formula & symmetry & method & magnetic moment [μB per atom] \\
\hline
Fr2CoSe2 & Ibam & r2SCAN+rVV10 & 0.00 \\
orthorhombic Y2Cu2Al intermetallic & No. 71 & r2SCAN meta-GGA & 0.09 \\
Ba2PtNpO6 & C2/m & r2SCAN meta-GGA & 0.00 \\
Fr2RbAgF6 & Fm-3m & r2SCAN meta-GGA & 0.00 \\
orthorhombic Y6Co2Au intermetallic & No. 71 & r2SCAN meta-GGA & 0.04 \\
monoclinic Li3MnRuO6 (lithium manganese ruthenium oxide) & No. 5 & r2SCAN+U & 0.00 \\
monoclinic CsKMnCl4 (cesium potassium manganese chloride) & No. 11 & r2SCAN+U+rVV10 & 0.00 \\
tetragonal CeCoSb2 (cerium cobalt antimonide) & No. 129 & r2SCAN meta-GGA & 0.10 \\